Relaxed structures from a DFT study of these cases:
- an N dangling bond (backed by two Si) with O in place of the N near the interface of Si2N2O on Si(001)
- an N dangling bond (backed by two Si) near the interface of Si2N2O on Si(001)

They can include metastable forms and reference structures, such as a clean host or a free molecule. Learned potentials proposed many of the starting structures, and made any amorphous part.

A periodic cell (H7N49O26Si161), relaxed in HSE06:
243
Lattice="11.5491 0 0 0 11.5491 0 -0.0578 0.2343 28.0609" pbc="T T T"
O 7.344 7.481 0.095
N 11.327 0.228 0.165
N 3.507 3.324 0.367
Si 9.505 3.909 0.724
Si 6.546 11.497 0.672
Si 1.38 0.331 0.891
Si 5.101 3.691 0.938
Si 5.884 7.63 0.858
Si 1.363 7.758 0.906
Si 9.705 0.101 0.978
Si 10.476 7.803 1.009
Si 2.081 4.015 1.14
Si 1.892 9.803 2.038
Si 5.819 1.807 2.122
Si 9.624 5.865 2.091
Si 5.961 9.648 2.091
Si 5.583 5.712 2.19
Si 9.532 2.061 2.253
Si 9.757 9.68 2.254
Si 1.674 2.082 2.412
Si 1.922 5.976 2.366
Si 3.896 9.759 3.374
Si 3.807 1.914 3.488
Si 7.642 5.814 3.451
Si 7.631 1.991 3.598
Si 11.475 5.774 3.602
Si 7.783 9.619 3.568
Si 0.092 9.748 3.618
Si 11.363 2.042 3.746
Si 3.825 5.93 3.693
Si 3.826 0.043 4.886
Si 3.832 3.881 4.868
Si 7.671 3.939 4.902
Si 7.68 7.706 4.913
Si 11.531 7.765 4.918
Si 3.863 7.901 4.914
Si 7.698 11.58 4.912
Si 11.512 0.075 5.014
Si 11.477 3.947 5.053
Si 1.925 0.072 6.298
Si 5.755 0.062 6.256
Si 1.929 3.896 6.273
Si 5.74 3.938 6.251
Si 9.541 3.938 6.341
Si 1.922 7.788 6.272
Si 5.765 7.805 6.3
Si 9.602 7.751 6.298
Si 9.577 11.596 6.336
Si 5.758 2.01 7.61
Si 1.938 5.829 7.612
Si 5.731 5.844 7.638
Si 1.921 1.998 7.653
Si 9.578 1.996 7.668
Si 9.584 5.843 7.692
Si 1.896 9.7 7.658
Si 5.758 9.726 7.666
Si 9.574 9.677 7.687
Si 3.844 2.025 8.996
Si 7.653 2.008 9.015
Si 11.528 2.003 8.997
Si 0.009 5.803 8.983
Si 3.819 5.82 9.016
Si 7.646 5.836 9.029
Si 3.825 9.719 9.023
Si 11.527 9.693 9.023
Si 7.654 9.724 9.056
Si 0.003 7.724 10.322
Si 3.82 7.758 10.334
Si -0.02 0.097 10.365
Si 3.831 0.13 10.37
Si 7.655 0.121 10.41
Si -0.008 3.902 10.399
Si 3.813 3.907 10.419
Si 7.657 3.904 10.414
Si 7.639 7.767 10.36
Si 9.61 7.731 11.635
Si 9.611 0.111 11.727
Si 1.907 0.17 11.729
Si 5.715 7.731 11.709
Si 1.913 7.761 11.698
Si 5.722 0.132 11.776
Si 1.889 3.901 11.819
Si 5.729 3.884 11.794
Si 9.609 3.896 11.763
Si 9.626 9.659 12.944
Si 1.904 9.745 12.956
Si 5.691 9.68 12.99
Si 5.739 5.821 13.114
Si 1.916 5.874 13.12
Si 9.57 5.863 13.056
Si 9.652 1.985 13.179
Si 1.879 2.003 13.271
Si 5.712 2.013 13.258
Si 7.669 9.553 14.201
Si 3.769 9.699 14.344
Si -0.002 9.833 14.28
Si 11.485 5.997 14.392
Si 7.728 1.942 14.526
Si 3.847 5.804 14.513
Si 7.67 5.783 14.462
Si 3.782 1.99 14.713
Si 11.502 2.049 14.703
Si 7.658 11.371 15.597
Si 3.769 7.805 15.728
Si 7.598 7.76 15.72
Si -0.028 8.004 15.665
Si 7.8 3.895 15.894
Si -0.029 4.207 15.866
Si 3.791 11.442 15.912
Si 11.433 11.495 15.946
Si 3.797 4.009 16.091
Si 9.55 8.233 16.91
Si 5.843 10.693 16.895
Si 1.842 7.87 17.087
Si 5.655 8.18 17.053
Si 5.89 3.669 17.235
Si 9.361 11.116 17.173
Si 9.688 4.44 17.331
Si 1.782 4.648 17.329
Si 1.825 11.106 17.264
O 9.294 1 18.011
N 1.665 6.31 18.03
N 1.896 9.447 17.983
N 9.096 9.589 18.058
N 6.09 2.193 18.264
H 10.025 3.364 18.283
O 5.387 7.257 18.419
O 1.493 3.497 18.483
Si 9.728 6.616 18.484
N 1.939 0.658 18.61
N 6.334 4.688 18.622
Si 6.158 0.496 18.729
O 8.296 7.23 19.102
Si 1.735 2.207 19.422
Si 5.552 5.98 19.435
Si 8.854 1.448 19.493
Si 6.656 3.259 19.506
Si 8.3 8.84 19.49
N 4.862 11.21 19.605
Si 3.321 0.342 19.712
Si 1.095 6.556 19.683
N 10.988 7.039 19.656
Si 1.652 9.455 19.688
N 7.5 0.471 19.876
O 6.815 9.373 19.91
N 3.379 2.052 19.961
N 8.252 3.005 19.97
N 4.135 5.14 19.991
O 0.075 9.649 20.033
N 2.092 7.907 20.338
O 10.13 1.163 20.448
N 2.526 10.623 20.607
Si 4.129 3.419 20.651
Si 10.841 8.402 20.728
Si 5.519 10.007 20.745
O 5.718 3.117 20.839
N 1.346 5.31 20.773
O 6.294 6.483 20.829
N 0.813 2.49 20.935
N 9.222 8.784 20.942
Si 3.009 5.476 21.223
N 4.73 8.588 21.425
Si 7.498 0.332 21.592
Si 10.851 2.064 21.591
Si 8.439 3.258 21.682
O 10.049 3.487 21.786
Si 1.349 3.901 21.784
Si 3.079 8.129 21.798
N 3.065 3.884 21.863
N 6.031 11.132 21.987
H 7.697 4.426 22.129
Si 5.917 7.444 22.095
O -0.037 8.188 22.191
Si 2.425 10.772 22.283
N 8.715 10.971 22.341
N 8.046 1.762 22.486
N 3.066 6.58 22.502
Si 8.678 9.288 22.485
N 7.157 8.488 22.742
O 3.618 11.716 22.73
O 1.085 11.431 22.84
N 2.587 9.25 22.984
Si 5.137 0.321 23.222
N 10.757 1.416 23.21
Si 9.144 0.712 23.405
N 5.168 2.031 23.387
H 6.042 2.535 23.404
N 0.805 4.261 23.431
N 5.384 6.388 23.463
H 6.744 8.872 23.59
Si 11.09 8.07 23.751
Si 0.817 1.087 23.888
O 7.946 6.057 23.867
N 9.729 9.123 23.916
N 2.197 2.134 23.958
Si 3.777 5.975 23.979
N 10.528 6.496 23.951
Si 3.869 2.607 24.299
N 3.493 4.318 24.434
Si 11.314 5.096 24.421
Si 6.527 5.98 24.615
Si 2.187 9.348 24.639
Si 1.889 3.689 24.672
Si 9.204 5.939 24.831
N 0.873 8.207 24.844
N 5.411 11.358 24.82
H 1.759 10.682 24.936
N 8.529 11.574 24.906
N 9.873 4.354 25.024
H 5.193 10.422 25.134
O 6.551 4.491 25.254
Si 9.208 10.04 25.28
O 0.567 0.712 25.448
N 3.205 6.793 25.396
O 3.441 9.299 25.741
O 6.435 7.135 25.764
N 0.689 5.513 25.86
Si 1.512 6.975 25.866
N 4.127 2.079 25.967
Si 5.424 0.985 26.065
N 6.869 1.963 26.14
O 8.089 9.197 26.117
O 8.906 6.685 26.243
N 9.797 1.742 26.325
N 1.639 3.235 26.337
O 10.415 10.494 26.279
Si 8.262 0.987 26.369
Si 10.978 0.479 26.539
Si 9.766 3.435 26.452
Si 6.883 3.626 26.609
Si 7.698 7.713 26.601
Si 3.541 7.944 26.646
Si 2.944 2.43 27.147
Si 0.804 4.413 27.255
N 8.379 3.88 27.375
N 1.982 7.66 27.388
O 5.454 11.678 27.46
O 5.797 4.218 27.606
N 10.794 3.987 27.698
O 4.701 8.015 27.732
H 10.011 8.17 27.66
O 2.407 1.014 27.794
N 8.144 0.297 28.005
